Simulation summary

## a-Ga-Zn-O (cation ratio Ga:Zn = 2:1), Ga atom (with a share of the trapped electrons; neighbours O at 1.87, 1.89 and 1.92 Å; nearest metal Zn at 2.31 Å; 4.15 Å from the defect) at interstitial H (charge -1; as a hydroxyl; nearest metals Zn at 2.2 Å, Zn at 2.5 Å, Ga at 2.5 Å, Ga at 2.7 Å and Ga at 2.7 Å)
r²SCAN results
remark: not checked against measurements; a learned potential made the glass; the structure isn't a minimum in HSE06; metals trap two of the electrons; includes a lasting rearrangement of the glass; without the cell's charged background, about 0.2 eV higher per unit of positive charge; with the core hole its sign may differ
Ga 1s XPS binding energy shift (initial-state approximation) referenced to the mean of all Ga sites in the defect-free film: -0.70 eV
initial-state gallium 1s core-electron binding energy minus that of the same atom without the defect: -0.51 eV

## a-Ga-Zn-O (cation ratio Ga:Zn = 5:1), Ga atom (bonded to 4 O; 3.85 Å from the defect) at an O vacancy holding two H (charge +2; as one H on metal and a hydroxyl; the missing O was bonded to 2 Ga and 1 Zn; nearest metals Ga at 1.8 Å, Ga at 2.1 Å, Zn at 2.5 Å, Ga at 2.9 Å and Ga at 3.1 Å)
r²SCAN results
remark: not checked against measurements; a learned potential made the glass; without the cell's charged background, about 0.2 eV higher per unit of positive charge; with the core hole its sign may differ
Ga 1s XPS binding energy shift (initial-state approximation) referenced to the mean of all Ga sites in the defect-free film: 0.55 eV
initial-state gallium 1s core-electron binding energy minus that of the same atom without the defect: 0.02 eV

## a-In-Ga-O (cation ratio In:Ga = 1:5), Ga atom (bonded to 4 O; 3.00 Å from the defect) at interstitial H (charge +1; as a hydroxyl; nearest metals Ga at 2.3 Å, Ga at 2.5 Å, In at 2.5 Å, Ga at 2.6 Å and Ga at 3.0 Å)
r²SCAN results
remark: not checked against measurements; a learned potential made the glass; without the cell's charged background, about 0.2 eV higher per unit of positive charge; with the core hole its sign may differ
Ga 1s XPS binding energy shift (initial-state approximation) referenced to the mean of all Ga sites in the defect-free film: -0.21 eV
initial-state gallium 1s core-electron binding energy minus that of the same atom without the defect: -0.13 eV

## amorphous InGaZnO_x (In/Ga/Zn molar ratio 1/4/1), Ga atom (bonded to 4 O; to 5 O without the defect; 2.73 Å from the defect) at interstitial H (charge +1; as a hydroxyl; nearest metals Ga at 2.3 Å, Zn at 2.4 Å, Zn at 2.4 Å, Ga at 2.7 Å and Ga at 3.0 Å)
r²SCAN results
remark: not checked against measurements; a learned potential made the glass; without the cell's charged background, about 0.2 eV higher per unit of positive charge; with the core hole its sign may differ
Ga 1s XPS binding energy shift (initial-state approximation) referenced to the mean of all Ga sites in the defect-free film: -0.04 eV
initial-state gallium 1s core-electron binding energy minus that of the same atom without the defect: 0.09 eV

## amorphous InGaZnO_x (In/Ga/Zn molar ratio 1/2/1), Ga atom (bonded to 4 O; to 5 O without the defect; 2.28 Å from the defect) at an O vacancy (charge 0; the missing O was bonded to 2 Ga and 1 Zn; nearest metals Zn at 1.6 Å, Ga at 1.7 Å, Ga at 2.3 Å, Ga at 2.8 Å and Zn at 3.7 Å)
r²SCAN results
remark: not checked against measurements; a learned potential made the glass; with the core hole its sign may differ
Ga 1s XPS binding energy shift (initial-state approximation) referenced to the mean of all Ga sites in the defect-free film: 0.24 eV
initial-state gallium 1s core-electron binding energy minus that of the same atom without the defect: 0.17 eV

## amorphous InGaZnO4 (cooled at 3 K/ps), Ga atom (bonded to 4 O; 3.67 Å from the defect) at an O vacancy (charge +2; the missing O was bonded to 1 In, 1 Ga and 1 Zn; nearest metals In at 2.1 Å, Ga at 2.4 Å, Zn at 2.7 Å, Ga at 3.6 Å and Ga at 3.7 Å)
r²SCAN results
remark: not checked against measurements; a learned potential made the glass; includes a lasting rearrangement of the glass; without the cell's charged background, about 0.2 eV higher per unit of positive charge; with the core hole its sign may differ
Ga 1s XPS binding energy shift (initial-state approximation) referenced to the mean of all Ga sites in the defect-free film: 0.19 eV
initial-state gallium 1s core-electron binding energy minus that of the same atom without the defect: 0.02 eV

## amorphous Ga-Zn oxide (Ga:Zn = 1:5), Ga atom (bonded to 4 O; 3.79 Å from the defect) at an O vacancy holding two H (charge +2; as one H on metal and a hydroxyl; the missing O was bonded to 1 Ga and 3 Zn; nearest metals Ga at 1.7 Å, Zn at 2.1 Å, Zn at 2.1 Å, Zn at 2.3 Å and Zn at 3.4 Å)
r²SCAN results
remark: not checked against measurements; a learned potential made the glass; without the cell's charged background, about 0.2 eV higher per unit of positive charge; with the core hole its sign may differ
Ga 1s XPS binding energy shift (initial-state approximation) referenced to the mean of all Ga sites in the defect-free film: -0.12 eV
initial-state gallium 1s core-electron binding energy minus that of the same atom without the defect: -0.04 eV

## amorphous In-Ga-Zn oxide (In:Ga:Zn = 2:3:1), Ga atom (neighbours O at 1.77, 1.83, 1.86 and 1.88 Å; nearest metal Ga at 3.03 Å; 2.3 Å from the defect) at interstitial H (charge +1; as a hydroxyl; nearest metals Ga at 2.3 Å, Zn at 2.5 Å, In at 2.6 Å, Ga at 3.0 Å and In at 3.2 Å)
r²SCAN results
remark: not checked against measurements; a learned potential made the glass; without the cell's charged background, about 0.2 eV higher per unit of positive charge; with the core hole its sign may differ
Ga 1s XPS binding energy shift (initial-state approximation) referenced to the mean of all Ga sites in the defect-free film: 0.02 eV
initial-state gallium 1s core-electron binding energy minus that of the same atom without the defect: 0.41 eV

## a-Ga-Zn-O (cation ratio Ga:Zn = 1:1), Ga atom (bonded to 4 O; 3.23 Å from the defect) at an O vacancy holding one H (charge +1; as H on metal; the missing O was bonded to 2 Ga and 1 Zn; nearest metals Ga at 1.6 Å, Ga at 2.0 Å, Zn at 2.5 Å, Zn at 3.1 Å and Zn at 3.3 Å)
r²SCAN results
remark: not checked against measurements; a learned potential made the glass; without the cell's charged background, about 0.2 eV higher per unit of positive charge; with the core hole its sign may differ
Ga 1s XPS binding energy shift (initial-state approximation) referenced to the mean of all Ga sites in the defect-free film: -0.17 eV
initial-state gallium 1s core-electron binding energy minus that of the same atom without the defect: -0.28 eV

## a-In-Ga-O (cation ratio In:Ga = 1:2), Ga atom (bonded to 4 O; 3.45 Å from the defect) at an O vacancy holding one H (charge +1; as H on metal; the missing O was bonded to 1 In and 2 Ga; nearest metals Ga at 1.9 Å, In at 2.2 Å, Ga at 2.3 Å, Ga at 3.1 Å and Ga at 3.7 Å)
r²SCAN results
remark: not checked against measurements; a learned potential made the glass; without the cell's charged background, about 0.2 eV higher per unit of positive charge; with the core hole its sign may differ
Ga 1s XPS binding energy shift (initial-state approximation) referenced to the mean of all Ga sites in the defect-free film: 0.40 eV
initial-state gallium 1s core-electron binding energy minus that of the same atom without the defect: 0.04 eV

## amorphous InGaZnO_x (In/Ga/Zn molar ratio 1/3/6), Ga atom (bonded to 4 O; 1.60 Å from the defect) at an O vacancy (charge +2; the missing O was bonded to 2 Ga and 1 Zn; nearest metals Ga at 1.6 Å, Ga at 2.0 Å, Zn at 2.4 Å, Ga at 3.3 Å and Zn at 3.3 Å)
r²SCAN results
remark: not checked against measurements; a learned potential made the glass; includes a lasting rearrangement of the glass; without the cell's charged background, about 0.2 eV higher per unit of positive charge; with the core hole its sign may differ
Ga 1s XPS binding energy shift (initial-state approximation) referenced to the mean of all Ga sites in the defect-free film: 0.47 eV
initial-state gallium 1s core-electron binding energy minus that of the same atom without the defect: 0.94 eV

## a-In-Ga-O (cation ratio In:Ga = 1:1), Ga atom (neighbours O at 1.81, 1.82 and 1.87 Å; H at 1.67 Å; nearest metal Ga at 3.01 Å; 1.67 Å from the defect) at interstitial H (charge -1; as H on metal; nearest metals Ga at 1.7 Å, In at 1.8 Å, Ga at 2.7 Å, In at 3.1 Å and Ga at 3.3 Å)
r²SCAN results
remark: not checked against measurements; a learned potential made the glass; usually not the lowest form at this charge; includes a lasting rearrangement of the glass; without the cell's charged background, about 0.2 eV higher per unit of positive charge; with the core hole its sign may differ
Ga 1s XPS binding energy shift (initial-state approximation) referenced to the mean of all Ga sites in the defect-free film: 0.14 eV
initial-state gallium 1s core-electron binding energy minus that of the same atom without the defect: 0.57 eV

## amorphous In-Ga-Zn oxide (In:Ga:Zn = 2:1:1), Ga atom (bonded to 4 O; 3.84 Å from the defect) at an O vacancy (charge +2; the missing O was bonded to 1 In, 2 Ga and 1 Zn; nearest metals In at 1.9 Å, Ga at 2.2 Å, Zn at 2.2 Å, Ga at 2.3 Å and Zn at 2.9 Å)
r²SCAN results
remark: not checked against measurements; a learned potential made the glass; without the cell's charged background, about 0.2 eV higher per unit of positive charge; with the core hole its sign may differ
Ga 1s XPS binding energy shift (initial-state approximation) referenced to the mean of all Ga sites in the defect-free film: 0.04 eV
initial-state gallium 1s core-electron binding energy minus that of the same atom without the defect: 0.24 eV

## a-In-Ga-O (cation ratio In:Ga = 2:1), Ga atom (bonded to 4 O; to 5 O without the defect; 2.43 Å from the defect) at interstitial H (charge -1; as a hydroxyl; nearest metals Ga at 2.4 Å, In at 2.5 Å, In at 2.6 Å, In at 2.6 Å and In at 2.9 Å)
r²SCAN results
remark: not checked against measurements; a learned potential made the glass; it may ionize in a larger cell; metals trap two of the electrons, and in HSE06 such forms are almost never as stable as charge +1; without the cell's charged background, about 0.2 eV higher per unit of positive charge; with the core hole its sign may differ
Ga 1s XPS binding energy shift (initial-state approximation) referenced to the mean of all Ga sites in the defect-free film: 0.29 eV
initial-state gallium 1s core-electron binding energy minus that of the same atom without the defect: -0.23 eV

## amorphous Ga2O3, Ga atom (bonded to 5 O; 2.00 Å from the defect) at an O vacancy (charge +2; the missing O was bonded to 3 Ga; nearest metals Ga at 1.7 Å, Ga at 2.0 Å, Ga at 2.8 Å, Ga at 3.3 Å and Ga at 3.3 Å)
r²SCAN results
remark: not checked against measurements; a learned potential made the glass; includes a lasting rearrangement of the glass; without the cell's charged background, about 0.2 eV higher per unit of positive charge; with the core hole its sign may differ
Ga 1s XPS binding energy shift (initial-state approximation) referenced to the mean of all Ga sites in the defect-free film: 0.41 eV
initial-state gallium 1s core-electron binding energy minus that of the same atom without the defect: 0.14 eV